Task: estimate the optB88-vdW result for an atomically thin sheet of ZrS2.
Answer: electron affinity 5.67 eV

Task: estimate the PBE+D3(BJ) result for an atomically thin sheet of ZrSSe (bilayer, parallel stacking, S over Se).
Answer: binding energy of the two layers 0.274 J/m²